Calculated properties

Within r2SCAN+rVV10//rev-vdW-DF2, the conversion of adsorbed Rh(CH2CHCH2)2 and adsorbed hydrogen into adsorbed Rh(CH2CHCH2) and adsorbed CH3CHCH2 on Rh(100) (remark: the same calculation in rev-vdW-DF2 missed its lab check; the saddle is only one stage's, and another may be higher; DFT didn't follow the whole path) is found to have an ETS − EIS, with the reactants adsorbed separately as the initial state of 0.98 eV. B-N bond hydrolysis of B(NH2)2-NHB(NH2)2 (BN cluster model) in water with H3PO4 assistance (3 further explicit waters, etchant at 1 mol/L, associative path) was studied in ωB97M-V/C-PCM//B3LYP-D4 (remark: this method missed its lab check), where its ΔG(separated reactants → adduct IM3) at 25 °C equals -30.6 kJ mol⁻¹, its G_rel of the 4th TS (3 hydrogen transfers, 25 °C, zero at separated reactants) equals 26.9 kJ mol⁻¹, its relative Gibbs energy of intermediate 4 (adduct, 25 °C, separated reactants taken as zero) equals -23.3 kJ mol⁻¹, its G(TS5, B–N cleavage) − G(separated reactants) at 25 °C equals 17.7 kJ mol⁻¹ and its free energy of the product complex with respect to the isolated reactants at 25 °C equals -58.2 kJ mol⁻¹. A Si vacancy next to antisite C on the Si sublattice (V_Si–C_Si) in 3C-SiC (3C polytype, charge -1, Cs symmetry, local vibrational mode: the 2nd highest of 3, in a phonon gap) was studied in DFT-r2SCAN, where its fraction of the mode's kinetic energy on one C atom 1.69 Å from the defect C (larger fraction of 2 such atoms) equals 0.36, its kinetic energy distribution (KED) fraction of the mode for C at 1.69 Å from the defect C (lower-share atom of 2) equals 0.26 and its fraction of the mode's kinetic energy localized on the defect's C atom equals 0.14. Substitutional Rh on the Hf site (Rh_Hf) in ordered Hf0.5Zr0.5O2 (Pc) (polar orthorhombic phase, Hf and Zr in alternate (001) planes, charge -2, spin 1/2, about C1 symmetry, nucleus: Rh with 5 O at 2.08 to 2.26 Å, part of the defect and with the most spin) was studied in DFT-HSE06, where its Voronoi spin population of the atom equals 0.834 electrons, its local s-channel spin population (PAW-sphere projection) equals 0.009 electrons, its p contribution to the site's PAW-sphere spin magnetisation equals 0.003 electrons and its Nd↑ − Nd↓ in the atom's PAW sphere equals 0.777 electrons.